Simulation summary

Within r²SCAN, interstitial H paired with N on the O site in anatase titanium dioxide (remark: the host may rearrange around N_O–H_i(+8); N_O–H_i(+8) may not be converged; N_O–H_i(+6) may not be converged) is found to have a (8+/6+) transition level above the valence band of 0.58 eV.

Within DD-RSH-CAM, a S vacancy in Cl9 Cs5 Nb2 S4 (space group Immm, No. 71) is found to have a (0/-) acceptor level above the valence band of 2.94 eV and a (0/-) acceptor level below the conduction band of 1.21 eV.

As vacancy in BaAsSe3 (space group P21/c) was studied in r2SCAN+rVV10 with HSE06 band edges (remark: further charges may be stable), where its free-to-bound emission linewidth at room temperature (hole capture in charge state -1) equals 0.39 eV.

Within r²SCAN, a (001)-oriented surface of Co5 Ga1 Y5 (space group Cmcm, No. 63) (terminated by a half-occupied layer of Ga over Co) is found to have a work function Φ of 3.75 eV.